Simulation summary

Mg₂GeSiN₄ (Pc), temperature: 300; derived from AMSET without the carriers' screening of phonons (r2SCAN's bands fitted to HSE06's, with spin-orbit coupling), and from the phonons' Boltzmann equation (r2SCAN); dimensionless figure of merit at 600 K, optimised over electron concentration, with the phonon thermal conductivity scaled from 300 K: 0.0066
lithium indium disulfide (LiInS₂) (Pna2₁); derived from AMSET without the carriers' screening of phonons (r2SCAN's bands fitted to HSE06's, with spin-orbit coupling), and from the phonons' Boltzmann equation (r2SCAN+rVV10); dimensionless figure of merit at 600 K, optimised over electron concentration, with the phonon thermal conductivity scaled from 300 K: 0.050
Ca₃(BO₃)P (P6₃/mmc); derived from AMSET without the carriers' screening of phonons (r2SCAN's bands fitted to HSE06's, with spin-orbit coupling), and from the phonons' Boltzmann equation (r2SCAN); dimensionless figure of merit at 600 K, optimised over electron concentration, with the phonon thermal conductivity scaled from 300 K: 0.1728
ZnAlPS (R3m); derived from AMSET without the carriers' screening of phonons (r2SCAN's bands fitted to HSE06's, with spin-orbit coupling), and from the phonons' Boltzmann equation (r2SCAN+rVV10); dimensionless figure of merit at 600 K, optimised over electron concentration, with the phonon thermal conductivity scaled from 300 K: 0.089
AgZn₂GaSe₄ (I4̄2m); derived from AMSET without the carriers' screening of phonons (r2SCAN's bands fitted to HSE06's, with spin-orbit coupling), and from the phonons' Boltzmann equation (r2SCAN); dimensionless figure of merit at 600 K, optimised over electron concentration, with the phonon thermal conductivity scaled from 300 K: 0.179
CuMg₂GaSe₄ (I4̄2m); derived from AMSET without the carriers' screening of phonons (r2SCAN's bands fitted to HSE06's, with spin-orbit coupling), and from the phonons' Boltzmann equation (r2SCAN); dimensionless figure of merit at 600 K, optimised over electron concentration, with the phonon thermal conductivity scaled from 300 K: 0.1
BiGeTe₃ (R3̄), temperature: 600, bands: hse06, carriers: electrons, doping: 19; derived from AMSET without the carriers' screening of phonons (r2SCAN's bands fitted to HSE06's, with spin-orbit coupling), and from the phonons' Boltzmann equation (r2SCAN+rVV10); dimensionless figure of merit at 600 K, optimised over electron concentration, with the phonon thermal conductivity scaled from 300 K: 0.225
monoclinic digallium trisulfide (Cc); derived from AMSET without the carriers' screening of phonons (r2SCAN's bands fitted to HSE06's, with spin-orbit coupling), and from the phonons' Boltzmann equation (r2SCAN); dimensionless figure of merit at 600 K, optimised over electron concentration, with the phonon thermal conductivity scaled from 300 K: 0.046